{"formula": "bare (111)-oriented rhodium surface", "case": "surface Rh atom (bonded to 9 Rh, and to O of the adsorbate; level with the adsorbate-free surface's top heavy atom; one of 2 alike) beside intact adsorbed CF3COOH, coverage 1.01 per nm²", "xc": "r2SCAN on r2SCAN+rVV10 geometries", "ground-state Bader charge of Rh [e]": 0.12, "q_Bader(Rh) with the core hole (hole charge included) [e]": -0.01, "highest minus lowest initial-state Rh 3d5/2 core-level shift (CLS) among like atoms [eV]": 0.10}